First-principles data

r²SCAN gives silicon nitride (P6_3/m) (β-Si3N4 prototype, balanced biaxial tensile strain in (11-20), Poisson relaxation allowed along the normal) a bond distance r_Si–N (bond with the largest elongation, ε_biaxial = 0%) of 1.735 Å, a bond distance r_Si–N (bond with the largest elongation, ε_biaxial = 0.8%) of 1.746 Å, a bond distance r_Si–N (bond with the largest elongation, ε_biaxial = 2%) of 1.763 Å, a bond distance r_Si–N (bond with the largest elongation, ε_biaxial = 4%) of 1.793 Å, a bond distance r_Si–N (bond with the largest elongation, ε_biaxial = 6%) of 1.823 Å and a bond distance r_Si–N (bond with the largest elongation, ε_biaxial = 8%) of 1.856 Å.